DFT results

Task: estimate the r2SCAN result for the Cu_Ga–B_Ga pair in GaAs (charge -2, Cs symmetry, local vibrational mode: the 2nd highest of 3).
Answer: Δω_harm (¹¹B→¹⁰B at defect B) 21.7 cm-1

Task: estimate the r2SCAN result for the Ga_i–B_Ga pair in GaN (charge 0, Cs symmetry, local vibrational mode: the highest of 4, mainly a stretch of N-B).
Answer: Δω_harm (¹¹B→¹⁰B at defect B) 44.6 cm-1 and change in harmonic vibrational frequency upon ¹⁵N labeling of one ¹⁴N located 1.32 Å from the B of the defect -21.8 cm-1

Q: What does r2SCAN give for Ga on Si's site next to interstitial O in 4H-SiC (space group P63mc) (4H polytype, charge 0, Cs symmetry, local vibrational mode: the 2nd highest of 2, mostly of atoms other than the defect's O)?
A: The harmonic wavenumber shift on replacing ¹²C with ¹³C at a neighboring site 1.36 Å from the defect O atom is -30.1 cm-1.

Q: What does r2SCAN give for Mg on In's site next to P on In's site in zinc-blende InP (space group F-43m) (charge -1, C1 symmetry, local vibrational mode: the 11th highest of 14 found about its light atoms, in a phonon gap) (remark: its lab check passed, but had no case like this; further local modes may be missing)?
A: The change in harmonic vibrational wavenumber when magnesium-26 replaces magnesium-24 in the defect center is -0.6 cm-1.

Task: estimate the r2SCAN result for Si on Hf's site next to W on Hf's site in HfZrO4 (space group Pc) (polar orthorhombic phase, Hf and Zr in alternate (001) planes, charge +2, C1 symmetry, local vibrational mode: the 2nd highest of 3 found about its light atoms, mainly a stretch of O-Si) (remark: its lab check passed, but had no case like this).
Answer: isotopic shift Δν in the harmonic approximation (³⁰Si relative to ²⁸Si at the Si atom of the defect) -6.7 cm-1 and change in harmonic vibrational frequency on ¹⁸O labelling of one ¹⁶O lying 1.65 Å from the Si of the defect -28.0 cm-1

Task: estimate the r2SCAN result for Ti on Zr's site next to interstitial O in monoclinic ZrO2 (space group P21/c) (charge +1, C1 symmetry, local vibrational mode: the only one, mainly a stretch of O-O) (remark: its lab check passed, but had no case like this).
Answer: isotopic shift in harmonic frequency when the defect's ¹⁶O is replaced by ¹⁸O -25.8 cm-1 and ν_harm(¹⁸O) − ν_harm(¹⁶O) for substitution of one oxygen atom 1.38 Å from the O of the defect -28.6 cm-1